Compound; Case; Method; Remark; ΔE_vac (adsorbate-covered minus adsorbate-free surface) [eV]
monoclinic HfO2(001) after fluorination, with 7.6 F atoms/nm² in bridge sites; intact adsorbed ZrCl4, coverage 0.95 × 10¹⁴ cm⁻²; r2SCAN on r2SCAN+rVV10 geometries; "one of several forms of this termination; the surface is metastable, as it has a lower form"; 0.56